Computed values

B2 ruthenium aluminide (space group #221), Cd-for-Ru substitution
functional: r²SCAN
remark: not checked against measurements
isotropic elastic dipole (positive for lattice expansion): 8.8 eV

bilayer of WSSe (Se-W-S from the bottom) on MoSSe (S-Mo-Se from the bottom) in AbA BaB stacking, stacking sequence read from the bottom up, capital letters denote anions, lattice-matched by strain
functional: LDA
remark: not checked against measurements
interlayer spacing d (between the facing atomic planes): 3.080 Å
electrostatic potential jump from the vacuum below to the vacuum above: 62.4 mV
wavenumber of the rigid-layer shear mode: 21.6 cm-1
rigid-layer breathing mode frequency: 32.1 cm-1

step in which adsorbed HCOOH and adsorbed F react to give adsorbed HCOO and adsorbed HF on Rh(111)
functional: rev-vdW-DF2
remark: this method missed its lab check; a lower minimum lies just before the saddle; the top lies below the separated reactants or products
ETS − EIS, with the reactants adsorbed separately as the initial state: -0.23 eV

O-covered Mo(110) (0.50 ML, threefold sites, 2×1), O atom (in CO; bonded to C) of reacted W(CO)6 (split into C5O5W (on Mo and O) and CO (on Mo)), 0.89 nm⁻² coverage
functional: r2SCAN ΔSCF on r2SCAN+rVV10 geometries
remark: its lab check passed, but had no case like this; other products may be lower
O 1s BE (vs. EF, one-point calibration to experiment): 531.25 eV

CoAl (space group Pm-3m), interstitial B, most stable site, B next to 2 Co and 4 Al, B taken from α-rhombohedral B
functional: RPBE on rescaled r2SCAN geometries
remark: not checked against measurements; run without spin, though r2SCAN would give the crystal moments
solution energy without ZPE correction: 3.00 eV

beta-gallium oxide, C-for-O substitution, O site in a shell of 3 Ga, mean radius 1.87 Å, charge states +1 and 0 with net moments of 1 μB and 0 μB respectively
functional: DD-r2SCAN + one-dimensional multiphonon theory with HSE06 coupling
remark: one charge is never the lowest (negative U); other routes probably dominate; such values missed their lab check badly, and real capture can be far faster
direct MPE electron capture cross section at 300 K (initial charge +1): 2e-18 cm²

dissociation of Ni(cyclo[CCHCHCHCH])(NO)* into Ni(NO)* and cyclo[CCHCHCHCH]* on the Si-terminated NiSi2(111) surface
functional: rev-vdW-DF2
d(Ni–C) at the transition state for the bond being cleaved: 2.86 Å
magnitude of the TS imaginary frequency with the slab atoms held fixed: 56 cm-1
net charge on the adsorbate at the saddle point (Bader partitioning): -0.95 e
ZPE correction to the forward barrier: -0.06 eV

gaseous Te(OH)(OiPr), name: hydroxo(isopropoxo)tellurium
functional: binary-encounter-Bethe (BEB) theory on Hartree-Fock orbitals with an ωB97M-V threshold
remark: not checked against measurements
total electron-impact ionization cross section at 10 eV: 0.503 Å²
total electron-impact ionization cross section at 12 eV: 1.06 Å²
total electron-impact ionization cross section at 15 eV: 2.36 Å²
total electron-impact ionization cross section at 20 eV: 5.55 Å²
total electron-impact ionization cross section at 30 eV: 10.4 Å²
total electron-impact ionization cross section at 50 eV: 14.5 Å²